Computed values

[MACE-MPA-0 (machine-learned potential)] Sb2NbAsO10 [No. 38]: formation energy per atom = -1.6 eV/atom
[DFT-PBE] Mg4ZnO5 [No. 12] (remark: doubtful: it includes the strain energy of another functional's geometry): formation energy per atom = -2.4 eV/atom
[PBE+D4] Bi4SSe3Te2 [C2/m], sheet, 1 layer: formation energy per atom = -0.3 eV/atom
[DFT-r2SCAN] HfGeSiN4 [Cc] (remark: doubtful: it includes the strain energy of another functional's geometry): formation energy per atom = -0.9 eV/atom
[PET-OMat-S (machine-learned potential)] PbSnSe2Te [No. 160] (remark: doubtful: it includes the strain energy of another functional's geometry): formation energy per atom = -0.3 eV/atom
[DFT-PBEsol] SrHfO3 [Pnma]: formation energy per atom = -3.5 eV/atom [experiment: formation enthalpy -426.26 kcal/mol (298 K)]
[MACE-MPA-0 (machine-learned potential)] Fe2Co5 [C2/m]: formation energy per atom = 0.0 eV/atom
[DFT-PBEsol] WMoC [No. 156]: formation energy per atom = -0.1 eV/atom
[DFT-r2SCAN] PdCd2Al [No. 6] (remark: doubtful: it includes the strain energy of another functional's geometry): formation energy per atom = -0.3 eV/atom
[DFT-PBEsol] ZnGeO3 [Ibam] (remark: doubtful: it includes the strain energy of another functional's geometry): formation energy per atom = -1.5 eV/atom
[DFT-PBE] Ge4Si [No. 12] (remark: doubtful: it includes the strain energy of another functional's geometry): formation energy per atom = 0.0 eV/atom
[DFT-r2SCAN] ScIn3O6 [No. 7]: formation energy per atom = -2.3 eV/atom
[PET-OMat-S (machine-learned potential)] NbW2 [I4/mmm]: formation energy per atom = 0.0 eV/atom
[DFT (LDA)] CdO [No. 225]: formation energy per atom = -1.4 eV/atom [experiment: formation enthalpy -258.35 kJ/mol, or -1.3388 eV/atom (single crystal, 298 K)]
[AM05] Fe5Ni [No. 65] (remark: doubtful: it includes the strain energy of another functional's geometry): formation energy per atom = 0.0 eV/atom
[DFT-r2SCAN] Ti2BC [No. 11]: formation energy per atom = -0.9 eV/atom